Calculated properties

Calculations on MnFeCo [Fmm2] with MACE-MPA-0 (machine-learned potential) yield an elastic Debye temperature of 415.6 K.
With SevenNet-l3i5 (machine-learned potential), we obtain for B2AlP3 [#44] an elastic Debye temperature of 692.1 K.
Calculations on lithium gold oxide (LiAuO) [#139] with PBE+D3 yield an elastic Debye temperature of 230.2 K.
With MACE-MPA-0 (machine-learned potential), we obtain for In3PAsN [#6] an elastic Debye temperature of 257.7 K.
Calculations on CSi3 [#63] with GFN1-xTB (tight binding) yield an elastic Debye temperature of 692.0 K.
With PET-OMat-S (machine-learned potential), we obtain for BAlPSb [#25] an elastic Debye temperature of 293.2 K.
Calculations on full-Heusler VMn2Si with PBEsol yield an elastic Debye temperature of 662.3 K.
Calculations on NbMo2 [P-3m1] with PBEsol yield an elastic Debye temperature of 426.7 K.
Calculations on NbW2Ta intermetallic [#99] with PBEsol yield an elastic Debye temperature of 332.5 K.
Calculations on HfZrO3Se [Pmm2] with PBEsol yield an elastic Debye temperature of 277.1 K.
Calculations on CuAl3 intermetallic [#123] with EAM (force field) yield an elastic Debye temperature of 401.5 K.
With MACE-MPA-0 (machine-learned potential), we obtain for Ga3P2As [Imm2] an elastic Debye temperature of 368.4 K.
Calculations on InAlSb2 [R3m] with PBE+D3 yield an elastic Debye temperature of 232.1 K.
Calculations on WZ indium monophosphide with PBEsol yield an elastic Debye temperature of 292.5 K. As measured, InP (zincblende, F-43m) has a Debye temperature of 420 K (273 K, calorimetric).
Calculations on InB4P5 [#8] with PET-OMAD-S (machine-learned potential) yield an elastic Debye temperature of 680.2 K.
Calculations on Pt2AgZn intermetallic [#123] with PBE yield an elastic Debye temperature of 245.0 K.
Calculations on GaAl2BAs4 [Cm] with SevenNet-l3i5 (machine-learned potential) yield an elastic Debye temperature of 320.1 K.
With PBEsol, we obtain for HfZrCN [P3m1] an elastic Debye temperature of 568.3 K.
Calculations on scandium bismuth aluminum oxide (ScBi2AlO6) [#146] with PBEsol yield an elastic Debye temperature of 384.5 K.
Calculations on ruthenium molybdenum nitride (RuMoN2) [#166] with PBE yield an elastic Debye temperature of 446.0 K.
Calculations on magnesium indium aluminum oxide (MgInAlO4) [#160] with PBEsol yield an elastic Debye temperature of 552.1 K.
With optB86b-vdW, we obtain for awaruite (Ni3Fe) an elastic Debye temperature of 508.5 K. Measurements on Ni3Fe (phase not stated) find a Debye temperature of 400 K (calorimetric, approximate value, specific heat).
Calculations on lanthanum lead titanium oxide (La2PbTiO6) [#148] with PBE+U yield an elastic Debye temperature of 332.5 K.
Calculations on HgZn3S3Se [#156] with PBEsol yield an elastic Debye temperature of 260.4 K.